{"formula": "V₂WRe intermetallic", "sg": "Fm3̄m", "case": "(311) surface plane", "xc": "r²SCAN", "work function [eV]": 4.02}
{"formula": "barium molybdenum nitride Ba₃MoN₃", "sg": "R3̄", "case": "(101̄1) surface plane", "xc": "r²SCAN", "work function [eV]": 2.29}
{"formula": "Hf2Pt3", "sg": "I4/mmm", "case": "(110) surface", "xc": "r²SCAN+rVV10", "work function [eV]": 4.42}
{"formula": "Mg3Pt5", "sg": "Cmmm", "case": "(110) surface", "xc": "r²SCAN", "work function [eV]": 4.09}
{"formula": "BaCaBi₃ intermetallic", "sg": "Pnna", "case": "(301) surface plane", "xc": "r²SCAN+rVV10", "work function [eV]": 3.45}
{"formula": "Hf2NiP", "sg": "P21/m", "case": "(10-1) surface, no spin", "xc": "r²SCAN", "work function [eV]": 4.15}
{"formula": "L12 Pt3Ga", "sg": "Pm-3m", "case": "(111) surface", "xc": "r²SCAN", "work function [eV]": 5.06}
{"formula": "MgNiSi2", "sg": "P21/m", "case": "(100) surface, no spin", "xc": "r²SCAN", "work function [eV]": 4.03}
{"formula": "Mg₄NiRh intermetallic", "sg": "P6₂22", "case": "(101̄5) surface plane, non-spin-polarized", "xc": "r²SCAN+rVV10", "work function [eV]": 3.88}
{"formula": "Sc₄Au₃Al intermetallic", "sg": "R3̄m", "case": "(011̄8) surface plane", "xc": "r²SCAN+rVV10", "work function [eV]": 3.87}
{"formula": "SmRh", "sg": "Pm-3m", "case": "(110) surface", "xc": "r²SCAN", "work function [eV]": 3.38}
{"formula": "Nb4CuSi", "sg": "P4/mcc", "case": "(221) surface", "xc": "r²SCAN", "work function [eV]": 4.06}
{"formula": "yttrium magnesium silicide YMg₂Si₂", "sg": "P3̄m1", "case": "(101̄2) surface plane", "xc": "r²SCAN", "work function [eV]": 3.79}
{"formula": "TaRu₂ intermetallic", "sg": "Pnma", "case": "(100) surface plane", "xc": "r²SCAN", "work function [eV]": 4.18}
{"formula": "Cu3Au-type Ni₃In", "case": "(211) surface plane", "xc": "r²SCAN", "work function [eV]": 4.41}
{"formula": "yttrium germanide Y₃Ge₄", "sg": "Cmcm", "case": "(010) surface plane", "xc": "r²SCAN", "work function [eV]": 3.19}
{"formula": "Hf3BeN", "sg": "Cmcm", "case": "(130) surface", "xc": "r²SCAN", "work function [eV]": 3.92}
{"formula": "terbium cobalt carbide TbCoC", "sg": "P4₂/mmc", "case": "(110) surface plane", "xc": "r²SCAN", "work function [eV]": 3.26}
{"formula": "platinum silicide Pt₃Si₂", "sg": "Cmcm", "case": "(130) surface plane", "xc": "r²SCAN", "work function [eV]": 5.07}
{"formula": "TaWMo intermetallic", "sg": "Fmm2", "case": "(010) surface plane", "xc": "r²SCAN", "work function [eV]": 4.72}
{"formula": "yttrium copper silicide Y₃Cu₄Si₄", "sg": "Immm", "case": "(011) surface plane", "xc": "r²SCAN", "work function [eV]": 3.66}
{"formula": "bismuth indium telluride BiIn₂Te₃", "sg": "Immm", "case": "(001) surface plane", "xc": "RPBE", "work function [eV]": 4.34}
{"formula": "YbMn2Sb2", "sg": "P-3m1", "case": "(10-12) surface", "xc": "r²SCAN", "work function [eV]": 4.13}
{"formula": "Hf₂Ir intermetallic", "sg": "Pnma", "case": "(102) surface plane", "xc": "r²SCAN", "work function [eV]": 3.28}